DFT results

## palladium silicide PdSi2 [C2/m, #12]
r2SCAN results
average of the 9 shortest interatomic distances from the Pd site: 2.586 Å